monoclinic V4Pd5Pt3 [C2], (001)-plane biaxial strain: +4.5%; r2SCAN; unit-cell edge length a: 9.428 angstrom; unit cell dimension b: 8.703 angstrom; c lattice constant: 4.500 angstrom; ρ_calc: 12.36 g/cc; mean NN distance: 2.622 angstrom; shortest V–neighbor distance in the first coordination shell: 2.604 angstrom
hexagonal MgYPd [P-62m]; r2SCAN; unit-cell edge length a: 7.431 angstrom; c lattice constant: 4.071 angstrom; ρ_calc: 5.620 g/cc; mean NN distance: 2.858 angstrom; minimum pair distance r_min around Pd sites: 2.723 angstrom
urea phase IV (CH4N2O), at a pressure of 2 GPa; rVV10; unit-cell edge length a: 3.532 angstrom; unit cell dimension b: 7.223 angstrom; c lattice constant: 4.672 angstrom; ρ_calc: 1.673 g/cc; mean NN distance: 1.084 angstrom; shortest O–neighbor distance in the first coordination shell: 1.271 angstrom
trigonal SrRhO6I [P312]; HSE06 (remark: doubtful: two programs disagree under PBEsol); unit-cell edge length a: 5.180 angstrom; mean NN distance: 1.969 angstrom
B2 LaSb; r2SCAN; unit-cell edge length a: 3.972 angstrom; ρ_calc: 6.907 g/cc; mean NN distance: 3.440 angstrom; minimum pair distance r_min around La sites: 3.440 angstrom
rhombohedral TiBi2FeO6 [R-3], (0001)-plane biaxial strain: -3%; r2SCAN; unit-cell edge length a: 5.562 angstrom; c lattice constant: 13.41 angstrom; ρ_calc: 8.562 g/cc; mean NN distance: 2.043 angstrom; shortest Fe–neighbor distance in the first coordination shell: 2.068 angstrom; maximum distance from Fe to its first-shell neighbors: 2.073 angstrom
monoclinic Zn2SnPbAs2Sb2 [C2]; r2SCAN; unit-cell edge length a: 8.641 angstrom; unit cell dimension b: 12.39 angstrom; c lattice constant: 6.124 angstrom; ρ_calc: 6.072 g/cc; mean NN distance: 2.578 angstrom
B2Al5As4Bi3 [R3m], at 1 GPa; r2SCAN; unit-cell edge length a: 4.025 angstrom; c lattice constant: 70.20 angstrom; ρ_calc: 5.480 g/cc; mean NN distance: 2.420 angstrom; shortest B–neighbor distance in the first coordination shell: 2.358 angstrom; maximum distance from B to its first-shell neighbors: 2.447 angstrom
rhombohedral Ni3AgCu2Sn2 [R3m]; r2SCAN; unit-cell edge length a: 4.274 angstrom; c lattice constant: 21.21 angstrom; ρ_calc: 9.630 g/cc; mean NN distance: 2.558 angstrom
tetragonal Hf2MnRh [P4/mmm]; r2SCAN; unit-cell edge length a: 3.186 angstrom; c lattice constant: 6.381 angstrom; ρ_calc: 13.20 g/cc; mean NN distance: 2.739 angstrom
Pt8Sn [I4/mmm], -0.8% biaxial strain in the (110) plane; r2SCAN; unit-cell edge length a: 8.436 angstrom; c lattice constant: 3.963 angstrom; ρ_calc: 19.78 g/cc; mean NN distance: 2.791 angstrom; shortest Sn–neighbor distance in the first coordination shell: 2.788 angstrom; maximum distance from Sn to its first-shell neighbors: 2.821 angstrom
hexagonal MoSe2 [P-6m2], at a pressure of 4 GPa; HSE06+D3; unit-cell edge length a: 3.222 angstrom; c lattice constant: 19.18 angstrom; ρ_calc: 7.335 g/cc; mean NN distance: 2.491 angstrom; shortest Mo–neighbor distance in the first coordination shell: 2.491 angstrom; maximum distance from Mo to its first-shell neighbors: 2.492 angstrom [experiment: MoSe2 (P63/mmc) at ambient pressure: density 6.9 g/cm³]